Calculated properties

r²SCAN+rVV10 run on MgF2 (bulk) (space group P42/mnm), etch reaction MgF2(s) + 2 Hacnac(g) → Mg(acnac)2(g) + 2 HF(g) (acnac = 4-iminopent-2-en-2-olate) finished: ΔE_overall per atom removed = 3.41 eV
rev-vdW-DF2 run on gaseous Nd(ptac)3(bipy), from the crystal with space group P-1, 2 formula units per primitive cell finished: net dipole moment = 14.01 D, average Nd–O bond length = 2.411 Å, average Nd–N bond length = 2.647 Å
LAK on r²SCAN geometries run on Ga2O3 (amorphous), Ga atom (bonded to 4 O; 3.71 Å from the defect) at interstitial H (charge +1; as a hydroxyl; nearest metals Ga at 2.4 Å, Ga at 2.4 Å, Ga at 2.6 Å, Ga at 2.7 Å and Ga at 3.4 Å) (remark: such values missed their lab check; a learned potential made the glass) finished: ⁷¹Ga quadrupole coupling constant (C_Q) = 10.9 MHz
HSE06 run on c-BN, H–vacancy complex (H_{i}–V_{B}), charge -1, spin 1/2, about Cs symmetry, nucleus: B with 4 N at 1.53 to 1.58 Å, 1.53 Å from the atom with the most spin, mean of 2 alike (remark: in a test radical the isotropic part was over 25% off the all-electron value) finished: smallest-magnitude principal value of the ¹¹B hyperfine tensor = -12.4 MHz, ¹¹B principal hyperfine component A_2 (intermediate in magnitude) = -20.8 MHz, ¹¹B principal hyperfine component A_zz (largest in magnitude) = -21.6 MHz, core spin-polarisation contribution to the ¹¹B Fermi contact term = 1.86 MHz
PBEsol run on β-Si3N4(0001) covered with NH2 (6.0 nm⁻²) and NH (6.0 nm⁻²), band of the scissor of NH2 bonded to Si (4 modes per cell) at the reacting site before the step Ru(chd)(CO)3 → Ru(chd)(CO)2* + CO (chd = 1,3-cyclohexadiene), cell area 1.5 nm² (remark: not checked against measurements; rough, from few k-points) finished: I_IR per cell (in-plane, x + y) = 35 km/mol
binary-encounter-Bethe (BEB) theory on G0W0 levels//ωB97X-D3(BJ) run on gaseous SnF4(thf), name: tetrafluoro(tetrahydrofuran)tin (remark: not checked against measurements) finished: σ_ion (total, electron impact, 200 eV) = 16.3 Å², σ_ion (total, electron impact, 500 eV) = 10.2 Å², σ_ion (total, electron impact, 1000 eV) = 6.37 Å²
r²SCAN on HSE06 geometries run on rutile SnO2 (space group P42/mnm), N–N complex (N_{O}–N_{O}), charge +2, spin 1, about C1 symmetry, nucleus: N with 1 N at 1.28 Å and 3 Sn at 2.24 to 2.41 Å, part of the defect, 1.28 Å from the atom with the most spin finished: quadrupolar coupling constant C_Q for nitrogen-14 = 1.29 MHz, Voronoi spin population of the atom = 0.739 electrons
r2SCAN run on tetragonal TiAlN2 (space group I41/amd), I bound to the N vacancy (remark: not checked against measurements; the small cell strains the interstitial, raising its energy; the small cell strains the trapped impurity, raising its energy) finished: log₁₀(N_vac/N_host) for a trapped I fraction of 0.5 at T = 100 °C = -79.2, log₁₀(N_vac/N_host) for a trapped I fraction of 0.5 at T = 400 °C = -43.7, log₁₀(N_vac/N_host) for a trapped I fraction of 0.5 at T = 800 °C = -27.3
r2SCAN run on Pt on Ti's site in amorphous Ti47N33O20, mean over sites (remark: not checked against measurements; a learned potential made the glass) finished: substitution energy relative to bulk Pt and bulk Ti = 3.65 eV
PBEsol run on cubic Rh (space group Fm-3m), ruthenium impurity atom on the (111) facet, unreconstructed vicinal (332) surface, close-packed B-type steps (triangular microfacet), terrace width 12.3 Å, one Ru per 8.0 Å of step length, relative to Ru substituting for a surface Rh atom at the terrace center (remark: not checked against measurements) finished: site energy of the solute embedded in the step edge in place of one rhodium atom = 0.12 eV, site energy for substitution of a top-layer Rh atom at the foot of the step = -0.24 eV, energy of the adatom site at the step, with the extra Rh atom at its bulk chemical potential = 0.96 eV, site energy as a terrace adatom (extra Rh atom referenced to the bulk) = 1.99 eV
harmonic transition-state theory on r²SCAN+rVV10//rev-vdW-DF2 run on splitting of Ir(CH2CHCH2)2* into co-products Ir(CH2CHCH2)* and CH2CHCH2* on the (100) face of iridium (remark: the same calculation in rev-vdW-DF2 missed its lab check on barriers; close to its periodic image, so may depend on the cell's size; an earlier saddle may be higher) finished: log10 of the forward rate constant in s⁻¹ at 200 °C = 10.2, log10 of the forward rate constant in s⁻¹ at 300 °C = 10.5, log10 of the forward rate constant in s⁻¹ at 400 °C = 10.8, base-10 logarithm of the per-site reverse rate constant in s⁻¹ at 300 °C and unit coverages = 8.4
G0W0@ωB97X-D3(BJ)//ωB97X-D3(BJ) run on gaseous SiF2(NHMe), name: difluoro(methylamido)silicon (remark: not checked against measurements) finished: ionization energy of occupied level 1, counted from the highest, degenerate levels grouped = 8.8 eV, ionization energy of occupied level 2, counted from the highest, degenerate levels grouped = 10.3 eV, ionization energy of occupied level 3, counted from the highest, degenerate levels grouped = 11.0 eV, ionization energy of occupied level 4, counted from the highest, degenerate levels grouped = 13.9 eV, ionization energy of occupied level 5, counted from the highest, degenerate levels grouped = 15.2 eV, ionization energy of occupied level 6, counted from the highest, degenerate levels grouped = 15.3 eV